Computed values

According to detailed balance with unit sticking on optB88-vdW//rev-vdW-DF2, AlH2(N(CH3)2) adsorbed on Al-terminated D023-ZrAl3(110) (remark: the same calculation in rev-vdW-DF2 missed its lab check on binding energies) has a log10 of the thermal desorption rate constant k_des in s⁻¹ at 200 °C of -7.7, a log10 of the thermal desorption rate constant k_des in s⁻¹ at 300 °C of -3.2 and a log10 of the thermal desorption rate constant k_des in s⁻¹ at 400 °C of -0.1.
According to detailed balance with unit sticking on r2SCAN+rVV10//rev-vdW-DF2, AlH2(iPr-amd) adsorbed on Al-terminated NiAl(100) (iPr-amd: N,N'-diisopropylacetamidinate) (remark: the same calculation in rev-vdW-DF2 missed its lab check on binding energies; some starts fell apart, so it may be short-lived) has a log10 of the thermal desorption rate constant k_des in s⁻¹ at 200 °C of -14.7, a log10 of the thermal desorption rate constant k_des in s⁻¹ at 300 °C of -8.5 and a log10 of the thermal desorption rate constant k_des in s⁻¹ at 400 °C of -4.2.
At the detailed balance with unit sticking on r2SCAN+rVV10//rev-vdW-DF2 level, NO on Al/Ru-terminated RuAl(110) (remark: the same calculation in rev-vdW-DF2 missed its lab check on binding energies; the slab's lower magnetic state isn't used) shows a log10 of the thermal desorption rate constant k_des in s⁻¹ at 200 °C of -13.7, a log10 of the thermal desorption rate constant k_des in s⁻¹ at 300 °C of -8.6 and a log10 of the thermal desorption rate constant k_des in s⁻¹ at 400 °C of -5.0.
According to detailed balance with unit sticking on r2SCAN+rVV10//rev-vdW-DF2, (CH₃)₃CNH₂ on Pt(111) (remark: the same calculation in rev-vdW-DF2 missed its lab check on binding energies) has a log10 of the thermal desorption rate constant k_des in s⁻¹ at 200 °C of -1.3, a log10 of the thermal desorption rate constant k_des in s⁻¹ at 300 °C of 1.9 and a log10 of the thermal desorption rate constant k_des in s⁻¹ at 400 °C of 4.1.
At the detailed balance with unit sticking on r2SCAN+rVV10//rev-vdW-DF2 level, CH3NC(CH3)NCH2 adsorbed on Ni/Si-terminated NiSi(010) (axes b < a < c) (remark: the same calculation in rev-vdW-DF2 missed its lab check on binding energies) shows a log10 of the thermal desorption rate constant k_des in s⁻¹ at 200 °C of -25.7, a log10 of the thermal desorption rate constant k_des in s⁻¹ at 300 °C of -17.7 and a log10 of the thermal desorption rate constant k_des in s⁻¹ at 400 °C of -12.2.
According to detailed balance with unit sticking on r2SCAN+rVV10//rev-vdW-DF2, Al(Me-amd)(CH3)2 adsorbed on Al/Cu-terminated η2-CuAl(001) (axes b < c < a) (Me-amd: N,N'-dimethylacetamidinate) (remark: the same calculation in rev-vdW-DF2 missed its lab check on binding energies) has a log10 of the thermal desorption rate constant k_des in s⁻¹ at 200 °C of 0.7, a log10 of the thermal desorption rate constant k_des in s⁻¹ at 300 °C of 4.3 and a log10 of the thermal desorption rate constant k_des in s⁻¹ at 400 °C of 6.8.
According to detailed balance with unit sticking on rev-vdW-DF2, SiI₄ on Co/Si-terminated CoSi₂(110) (remark: this method missed its lab check on binding energies) has a log10 of the thermal desorption rate constant k_des in s⁻¹ at 200 °C of 3.9, a log10 of the thermal desorption rate constant k_des in s⁻¹ at 300 °C of 6.1 and a log10 of the thermal desorption rate constant k_des in s⁻¹ at 400 °C of 7.6.
According to detailed balance with unit sticking on r2SCAN+rVV10//rev-vdW-DF2, Ir(CH₂CHCH₂)(CO)₃ on Ir(100) (remark: the same calculation in rev-vdW-DF2 missed its lab check on binding energies) has a log10 of the thermal desorption rate constant k_des in s⁻¹ at 200 °C of -41.3, a log10 of the thermal desorption rate constant k_des in s⁻¹ at 300 °C of -30.7 and a log10 of the thermal desorption rate constant k_des in s⁻¹ at 400 °C of -23.2.